DFT results

DFT (r2SCAN) run on Ti11PbAu4 (Immm), close pair finished: shortest distance between the two Pb atoms = 2.871 Å
DFT (r2SCAN) run on Mg7PbGe4 (C2/m), close pair finished: shortest distance between the two Pb atoms = 3.081 Å